- Ba4PoTe3 (Pm-3m): HSE06 ΔE$_{f}$ -2.0 eV per atom
- ZrTa$_{2}$Ru$_{3}$ (No. 123): r2SCAN ΔE$_{f}$ -0.5 eV per atom
- NbZn2Al (P4/mmm): LDA (remark: doubtful: it includes the strain energy of another functional's geometry) ΔE$_{f}$ -0.3 eV per atom
- Fr$_{2}$CdTe$_{2}$ (No. 72): rev-vdW-DF2 (remark: doubtful: it includes the strain energy of another functional's geometry) ΔE$_{f}$ -0.8 eV per atom
- SnTiSi$_{2}$O$_{7}$ (No. 5): MS-PBEl ΔE$_{f}$ -2.5 eV per atom
- Hf2SnS2Se4 (P3m1): MS1 (remark: doubtful: it includes the strain energy of another functional's geometry) ΔE$_{f}$ -1.1 eV per atom
- SrGa$_{3}$ (No. 166): HSE06 (remark: doubtful: it includes the strain energy of another functional's geometry) ΔE$_{f}$ -0.3 eV per atom
- SrZnOTe (No. 186): MACE-MPA-0 (machine-learned potential) ΔE$_{f}$ -1.7 eV per atom
- Hf$_{4}$ZnGa (No. 97): PET-MAD-S 1.6 (machine-learned potential) ΔE$_{f}$ -0.3 eV per atom
- MnAlO$_{3}$ (No. 148): PBEsol (remark: not the ground state) ΔE$_{f}$ -2.3 eV per atom
- Mg3ZrCu4 (Im-3m): HSE06 (remark: doubtful: it includes the strain energy of another functional's geometry) ΔE$_{f}$ 0.0 eV per atom
- MgLa$_{2}$Y (No. 99): MACE-MPA-0 (machine-learned potential) ΔE$_{f}$ 0.0 eV per atom
- WMo2Si6 (C222): r2SCAN ΔE$_{f}$ -0.4 eV per atom
- LaPd$_{2}$B$_{2}$C (No. 139): vdW-DF-cx (remark: doubtful: it includes the strain energy of another functional's geometry) ΔE$_{f}$ -0.5 eV per atom
- CaCuN (No. 131): SCAN (remark: doubtful: it includes the strain energy of another functional's geometry) ΔE$_{f}$ -0.6 eV per atom
- GaAl$_{2}$N$_{3}$ (No. 21): HSE06 (remark: doubtful: it includes the strain energy of another functional's geometry) ΔE$_{f}$ -1.2 eV per atom